Q: What does r2SCAN+rVV10 give for KCu2TcCl8 in P-1?
A: The formation energy is -1.14 eV/atom.

Task: estimate the DFT-r2SCAN result for InSn in P21/m.
Answer: K_0 47 GPa

Q: What does DFT-r2SCAN give for bismuth scandate in Pcca?
A: The calculated lowest direct energy gap with spin–orbit effects is 2.57 eV.

Task: estimate the r2SCAN+rVV10 result for (NH4)2CuCl4·2H2O in P42/mnm.
Answer: K_0 26 GPa